Within HSE06, interstitial O near the interface of amorphous Al2O3 on amorphous InGa3Zn2O8 (2.9 Å into the amorphous Al2O3 from interface 2, bonded to 2 O at charge +2, bonded to 3 Al at charge -2) (remark: one site in one model; a metastable level; the glass itself may hold the carrier; this method missed its lab check) is found to have a transition level above valence band of amorphous InGa3Zn2O8 (0/-1) of 2.37 eV, a transition level below conduction band of amorphous InGa3Zn2O8 (0/-1) of 0.49 eV, a transition level above valence band of amorphous Al2O3 (0/-1) of 2.05 eV, a transition level below conduction band of amorphous Al2O3 (0/-1) of 3.39 eV, a transition level above valence band of amorphous InGa3Zn2O8 (-1/-2) of 2.19 eV and a transition level below conduction band of amorphous InGa3Zn2O8 (-1/-2) of 0.67 eV.

interstitial H near the interface of amorphous HfO2 on amorphous InGa3Zn2O8 (3.4 Å into the amorphous HfO2 from interface 2, bonded to 1 O at charge +1, bonded to 2 Hf at charge -1) was studied in r2SCAN (remark: one site in one model; a metastable level in HSE06; the same calculation in HSE06 missed its lab check), where its transition level above valence band of amorphous InGa3Zn2O8 (0/-1) equals 1.19 eV.